Calculated properties

crystal & space group & case & functional & density of states within about 0.4 eV of the Fermi level [states/eV per atom] \\
\hline
Cu7P & Fm-3m & neutral P-on-Cu antisite (next to 12 Cu), 32-atom cell & DFT-HSE06 & 0.205 \\